DFT results

| compound | case | method | remark | result |
|---|---|---|---|---|
| amorphous Ga-Zn oxide (Ga:Zn = 5:1) | Ga atom (neighbours O at 1.92, 1.96 and 1.99 Å; H at 1.61 and 1.87 Å; nearest metal Ga at 3.02 Å; 1.61 Å from the defect) at an O vacancy holding two H (charge 0; as two H on metals; the missing O was bonded to 2 Ga and 1 Zn; nearest metals Ga at 1.7 Å, Ga at 1.9 Å, Zn at 2.0 Å, Ga at 3.0 Å and Ga at 3.2 Å) | r2SCAN meta-GGA | such values missed their lab check; a learned potential made the glass | quadrupole coupling C_Q of ⁷¹Ga -27.1 MHz; field-gradient asymmetry η 0.80 |
| amorphous In-Ga-Zn oxide (In:Ga:Zn = 1:4:1) | Ga atom (bonded to 5 O; 2.99 Å from the defect) at an O vacancy holding one H (charge -1; as H on metal; the missing O was bonded to 3 Ga and 1 Zn; nearest metals Ga at 1.5 Å, Ga at 1.8 Å, Zn at 2.2 Å, Ga at 2.4 Å and Zn at 3.4 Å) | r2SCAN meta-GGA | such values missed their lab check; a learned potential made the glass; it may ionize in a larger cell; metals trap two of the electrons, and in HSE06 such forms are almost never as stable as charge +1 | quadrupole coupling C_Q of ⁷¹Ga 13.9 MHz; field-gradient asymmetry η 0.70 |
| amorphous In-Ga mixed oxide with a molar In-to-Ga ratio of 1:5 | Ga atom (bonded to 5 O; 2.40 Å from the defect) at an O vacancy holding two H (charge +2; as one H on metal and a hydroxyl; the missing O was bonded to 3 Ga; nearest metals Ga at 1.9 Å, Ga at 1.9 Å, Ga at 3.1 Å, Ga at 3.8 Å and Ga at 3.9 Å) | r2SCAN meta-GGA | such values missed their lab check; a learned potential made the glass | quadrupole coupling C_Q of ⁷¹Ga -19.9 MHz; field-gradient asymmetry η 0.62 |
| In-Ga-Zn oxide (amorphous, 3:2:1 metal atomic ratio) | Ga atom (bonded to 4 O; 3.93 Å from the defect) at interstitial H (charge -1; as H on metal; nearest metals Ga at 1.5 Å, In at 2.3 Å, Ga at 3.4 Å, Ga at 3.7 Å and Zn at 3.8 Å) | r2SCAN meta-GGA | such values missed their lab check; a learned potential made the glass; usually not the lowest form at this charge; includes a lasting rearrangement of the glass | quadrupole coupling C_Q of ⁷¹Ga 13.8 MHz; field-gradient asymmetry η 0.59 |
| amorphous Ga2O3 (a-Ga2O3) | Ga atom (bonded to 5 O; 3.62 Å from the defect) at an O vacancy holding two H (charge 0; as two H on metals; the missing O was bonded to 3 Ga; nearest metals Ga at 1.7 Å, Ga at 2.1 Å, Ga at 2.9 Å, Ga at 3.2 Å and Ga at 3.5 Å) | LAK on r2SCAN geometries | such values missed their lab check; a learned potential made the glass | quadrupole coupling C_Q of ⁷¹Ga -9.0 MHz |
| amorphous Ga-Zn mixed oxide with a molar Ga-to-Zn ratio of 2:1 | Ga atom (bonded to 4 O; 3.17 Å from the defect) at an O vacancy with one H 3.5 Å away (charge -1; as H on metal; the missing O was bonded to 2 Ga and 1 Zn; the metals nearest to the vacant site are Ga at 1.3 Å, Ga at 1.8 Å, Zn at 2.1 Å, Ga at 3.2 Å and Ga at 3.5 Å) | HSE06 on r2SCAN geometries | such values missed their lab check; a learned potential made the glass; metals trap two of the electrons | quadrupole coupling C_Q of ⁷¹Ga 31.8 MHz |
| In-Ga-Zn oxide (amorphous, 2:3:1 metal atomic ratio) | Ga atom (with a share of the trapped electrons; neighbours O at 1.86, 1.93 and 1.94 Å; nearest metal Ga at 2.49 Å; 3.1 Å from the defect) at interstitial H (charge -1; as a hydroxyl; nearest metals In at 2.3 Å, Ga at 2.5 Å, Ga at 2.6 Å, Ga at 2.7 Å and Zn at 3.0 Å) | HSE06 on r2SCAN geometries | such values missed their lab check; a learned potential made the glass; metals trap two of the electrons, and in HSE06 such forms are almost never as stable as charge +1; includes a lasting rearrangement of the glass | quadrupole coupling C_Q of ⁷¹Ga -25.1 MHz; field-gradient asymmetry η 0.69 |
| amorphous Ga-Zn mixed oxide with a molar Ga-to-Zn ratio of 1:2 | Ga atom (bonded to 4 O; to 5 O without the defect; 2.29 Å from the defect) at an O vacancy with one H 3.8 Å away (charge -1; as H on metal; the missing O was bonded to 2 Ga and 1 Zn; the metals nearest to the vacant site are Zn at 1.7 Å, Ga at 1.8 Å, Zn at 2.1 Å, Zn at 2.4 Å and Zn at 2.8 Å) | r2SCAN meta-GGA | such values missed their lab check; a learned potential made the glass; metals trap two of the electrons, and in HSE06 such forms are almost never as stable as charge +1 | quadrupole coupling C_Q of ⁷¹Ga 10.0 MHz; field-gradient asymmetry η 0.54 |